{"formula": "Na3Np2TiS6", "sg": "C2/m", "xc": "r²SCAN shifted to the HSE06 gap", "coefficient of direct absorption for 589 nm light [per μm]": 11}
{"formula": "Ti3NiPt2", "sg": "Cmmm", "xc": "r2SCAN", "Pt-site Vzz [×10²¹ V/m²]": -5.83, "EFG asymmetry (Pt)": 0.06}